{"formula": "PdPtLa2P2", "sg": "P-6m2", "case": "(0001)-plane biaxial strain: +2%", "xc": "r2SCAN", "V/N [Å³ per atom]": 21.6}
{"formula": "SnHgAg2S3Se", "sg": "Cm", "xc": "r2SCAN0", "V/N [Å³ per atom]": 25.3}
{"formula": "In2Al3N5", "sg": "R3m", "case": "at 15 GPa", "xc": "CHGNet 0.3.0 (machine-learned potential)", "V/N [Å³ per atom]": 11.7}
{"formula": "Sr2BiSbO6", "sg": "R-3", "xc": "SevenNet-l3i5 (machine-learned potential)", "V/N [Å³ per atom]": 15.3}
{"formula": "ordered In0.25Al0.75P", "sg": "P-4m2", "xc": "GFN1-xTB (tight binding)", "V/N [Å³ per atom]": 22.7}
{"formula": "Al6Cu2RhPt3", "sg": "I4mm", "case": "(001)-plane biaxial strain: +2%", "xc": "PBEsol", "V/N [Å³ per atom]": 13.9}
{"formula": "CuPdSrGe2", "sg": "I-4m2", "case": "at a pressure of 16 GPa", "xc": "HSE06", "V/N [Å³ per atom]": 16.8}
{"formula": "AuSr2", "sg": "Pnnm", "xc": "HSE06", "V/N [Å³ per atom]": 42.6}
{"formula": "AgNa4I5", "sg": "Immm", "xc": "HSE06", "V/N [Å³ per atom]": 33.0}
{"formula": "RhPtCu2Te8", "sg": "C2/m", "xc": "r2SCAN", "V/N [Å³ per atom]": 25.6}
{"formula": "In3VO4Cl4", "sg": "Fmm2", "xc": "r2SCAN+D3(BJ)-ATM", "V/N [Å³ per atom]": 18.8}
{"formula": "Ag4Au", "sg": "I4/m", "case": "at a pressure of 5 GPa", "xc": "mBEEF", "V/N [Å³ per atom]": 16.6}